Computed values

clean (100) surface of TiN, C atom (bonded to 2 N, and to Ti of the surface) of intact adsorbed 1,3-dimethylimidazol-2-ylidene, adsorbate coverage of 0.86 per nm²
functional: r2SCAN ΔSCF on r2SCAN+rVV10 geometries
remark: not checked against measurements; the hole is probably overscreened in this small cell
core-level C 1s binding-energy shift (relative to C bonded to 2 N in gaseous IMe, after adding the adsorbate-free surface's work function): -1.54 eV
final-state (screening) part of the C 1s shift (relative to C bonded to 2 N in gaseous IMe, after adding the adsorbate-free surface's work function): -3.23 eV

clean Mo(110), C atom (in CO; bonded to O, and to 3 Mo of the surface) of the adsorbed product of the step Ru(dmbd)(CO)3 → Ru(dmbd)(CO)2* + CO* (dmbd = 2,3-dimethylbutadiene), adsorbate coverage of 0.89 per nm²
functional: r2SCAN+rVV10
remark: the product may have lower forms
bonded C–O distance: 1.28 angstrom
minimum C–Mo bond distance to the substrate: 1.97 angstrom
maximum C–Mo bond distance to the substrate: 2.36 angstrom
z coordinate relative to the highest non-hydrogen atom of the slab without adsorbate: 1.4 angstrom

SiH2(NEt2)2 adsorbed on fluorinated monoclinic ZrO2(-111), with 18.0 F per nm², associative (non-dissociative) adsorption at 0.75 nm⁻²
functional: r2SCAN+rVV10
remark: not checked against measurements; the surface is metastable, as it has a lower form; a bond of the surface opens
E_slab+ads − E_slab − E_ads,free: -1.06 eV

gas-phase dissociation AlH2(hmds)⁺ → AlH2⁺ + hmds, hmds: bis(trimethylsilyl)amido
functional: ωB97M-V//ωB97X-D3(BJ)
remark: not checked against measurements
energy of dissociation at 0 K: 3.66 eV

α-aluminum oxide, C atom occupying an Al lattice site neighboring interstitial O, charge -3, C1 symmetry, local vibrational mode: the 3rd highest of 3
functional: r²SCAN
remark: its lab check passed, but had no case like this
wave number within the harmonic approximation: 1017 1/cm
harmonic vibrational wavenumber after ¹²C → ¹³C isotopic substitution of the defect's C: 1011 1/cm
ω_harm (¹⁶O→¹⁸O at defect O): 998 1/cm
ω_harm (¹⁶O→¹⁸O, one O at 1.27 Å from defect C): 994 1/cm

reaction chd* → cyclo[CH2CHCHCHCHCH]* + H* on Ru(0001) precovered with 9.8 O per nm², 1.02 nm² cell, chd: 1,3-cyclohexadiene
functional: optB88-vdW//rev-vdW-DF2
remark: the same calculation in rev-vdW-DF2 missed its lab check on clean surfaces' barriers; the layer rearranges into a higher form than its reference, and a lower one may exist
E_TS − E_IS, with the adsorbed reactant as initial state: 0.42 eV

otherwise clean Ge(001)-(2×1) surface, reaction GeH2* → Ge* + H2(g) (elimination from an adsorbed fragment; the group's H leaves with one of its own H atoms) bridging neighbouring atoms of two dimers in one row (Ge and Ge), 2.56 nm² supercell
functional: transition-state theory on r2SCAN+rVV10
remark: not checked against measurements; a higher saddle may lie on the way; other bonds change too; the surface rearranged as it relaxed
common logarithm of the reaction rate constant over the barrier (s⁻¹) at T = 300 °C: 1.8
common logarithm of the reaction rate constant over the barrier (s⁻¹) at T = 400 °C: 3.5
common logarithm of the reaction rate constant over the barrier (s⁻¹) at T = 500 °C: 4.8

silicon (Si), Li in an interstitial position neighboring O in an interstitial position, charge +1, atom: O with 2 Si at 1.65 Å and 1 Li at 1.87 Å, part of the defect
functional: HSE06 ΔSCF on r2SCAN geometries
remark: such values missed their lab check; one k-point can split like atoms by about 0.3 eV
O 1s binding energy minus that of interstitial oxygen in charge state 0: 0.86 eV

an isolated pair of neutral Cl and Cr atoms, lowest electronic state found, relative to the separate atoms
functional: scalar-relativistic MP2
remark: not checked against measurements
V(r = 1.1 Å): 43.25 eV
V(r = 1.2 Å): 27.92 eV
V(r = 1.3 Å): 17.20 eV
V(r = 1.4 Å): 10.17 eV
V(r = 1.5 Å): 5.148 eV
V(r = 1.6 Å): 1.707 eV

4H-SiC (P63mc), Mg on Si's site next to interstitial H, 4H polytype, charge -1, on the Si site with 4 C at 1.88 to 1.89 Å, atom: C with 1 H at 1.09 Å, 3 Si at 1.87 to 1.88 Å and 1 Mg at 2.55 Å, 1.1 Å from the defect
functional: r²SCAN
ground-state q_Bader(C): -2.04 e
Δq_Bader(C) relative to the pristine bulk: 0.69 e

amorphous In-Ga-Zn oxide (In:Ga:Zn = 2:3:1), O atom (neighbours Zn at 1.85 Å (which has 3 O), In at 2.06 Å (4 O), In at 2.10 Å (6 O); 3.24 Å from the defect) at an O vacancy holding one H (charge 0; as H on metal; the missing O was bonded to 1 In and 2 Ga; nearest metals In at 2.0 Å, Zn at 2.2 Å, In at 3.1 Å, Ga at 3.2 Å and Ga at 3.2 Å)
functional: HSE06 on r2SCAN geometries
remark: not checked against measurements; a learned potential made the glass; this form is never the stable one in HSE06
¹⁷O a_iso: -66.3 MHz
smallest-magnitude principal value of the ¹⁷O hyperfine tensor: -55.6 MHz
¹⁷O HFC tensor principal value of intermediate magnitude: -56.1 MHz
¹⁷O HFC tensor principal value of greatest magnitude: -87.1 MHz

amorphous Si2N2O, reaction Si-O + HCl → Si-Cl + H-O of one molecule with one Si-O bond, at one 1.64 Å bond picked as typical, with the attacked Si bonded to 1 O and 3 N, and the leaving O to 2 Si at an angle of 126° to the bond, with the molecule beside it, before it reacts
functional: r2SCAN+rVV10
remark: a learned potential made the glass
Bader atomic charge Q of the attacked silicon centre: 3.11 e
AIM charge on the departing oxygen atom: -1.62 e
q_Bader(Cl of the molecule): -0.43 e
transferred-H Bader charge: 0.41 e